Computed values

unpassivated (001) face of β-Mo2N, ordered monolayer of the amine C18H39N (R-NH2 → RNH2*, R = octadecyl), 5.54 molecules per nm², 1 per cell; rev-vdW-DF2 (remark: not checked against measurements; r2SCAN+rVV10's magnetism here may be an artefact; the uncoated surface has a lower, rebuilt form); per-molecule reaction energy ΔE_r (from the uncoated surface and gaseous reactant, ΔE_r < 0 favorable) -2.40 eV; areal reaction energy ΔE/A (uncoated surface and gas as reference, ΔE < 0 favorable) -13.3 eV/nm²
bare Rh(111), ordered monolayer of the thiol C7H8S (R-SH → RS* + ½ H2, R = benzyl), 4.02 molecules per nm², 2 per cell; optB88-vdW on rev-vdW-DF2 geometries (remark: not checked against measurements); per-molecule reaction energy ΔE_r (from the uncoated surface and gaseous reactant, ΔE_r < 0 favorable) -2.48 eV